[r2SCAN meta-GGA] Y2Mg3Ag2 (space group C2/m) (remark: metallic, and in good metals electrons carry most of the heat): bulk modulus divided by modulus of rigidity = 2.22, longitudinal sound velocity v_L = 4.40 km s⁻¹, speed of sound (transverse waves) = 2.33 km s⁻¹, average elastic wave velocity v_m = 2.61 km s⁻¹, Debye temp. = 272 K, theoretical minimum κ_L = 0.62 W/mK
[r2SCAN+rVV10] PtSe2 (platinum diselenide) (space group R-3m, no. 166): C11 = 146 GPa, C12 = 49.2 GPa, C13 = 16.3 GPa, C33 = 35.2 GPa, C44 = 8.2 GPa, C14 = -1.6 GPa